Computed values

rhombohedral BiZnF<sub>6</sub> [R-3, #148] by PBEsol => volume 16.9 A^3/atom
eldfellite-type NaV(SO<sub>4</sub>)<sub>2</sub> by r2SCAN+U => ΔE<sub>f</sub> -1.93 eV per atom